Crystal, Symmetry, Case, Theory, Remark, Result
TiPtGe2, Pmc21, "(010) surface, 6.4 Å film", r²SCAN+rVV10, -, work function 4.84 eV
TaAlN2(11-20), No. 156, t_film = 7.8 Å, TASK, -, work function 2.77 eV
Y4Ru3Rh, No. 123, -, HLE17, -, density of states within about 0.4 eV of the Fermi level 0.579 states/eV per atom
Ga2CrAlO6, No. 146, -, r²SCAN, -, bulk modulus 240 GPa
W4B3, -, "(010)-oriented film, thickness ≈ 8 Å", r²SCAN, -, theoretical band gap 0.00 eV
Cd3ZnSe3Te, Cm, "(010) surface, 4.3 Å film", HISS, -, electron affinity 3.22 eV
Rb2TiSb2, No. 72, -, GGA-PBEsol, -, shear modulus (Hill average) 6.47 GPa; Young's modulus (Hill average) 17.28 GPa; Poisson's ratio (Hill average) 0.335; longitudinal speed of sound in a polycrystal 2.590 km/s; transverse speed of sound in a polycrystal 1.289 km/s; elastic Debye temperature 126.5 K
CaTi2WO8, C2/m, -, PET-OMAD-S (machine-learned potential), doubtful: it relaxed to a cell whose proportions differ from the given one's by over 8%, bulk modulus 101 GPa
Mg6LaCu2, No. 123, "substitutional calcium on the magnesium site (site 2 of 3), 1 of 24 replaced", GGA-PBEsol, -, substitution energy 0.20 eV
Cs2CaSe2, No. 15, "substitutional arsenic on the selenium site, 1 of 12 replaced", WC, -, net spin moment of the cell 1 μB; largest spin moment on one atom 0.256 μB
Li3TaO4, P2/c, "P substituting for O (5-fold site), 1 in 16", OFR2, -, theoretical gap between filled and empty levels 0.221 eV
ζ′-Au5Sn, -, "substitutional niobium on the gold site (next to 10 Au and 2 Sn), 1 of 20 replaced", r²SCAN, -, density of states within about 0.4 eV of the Fermi level 0.356 states/eV per atom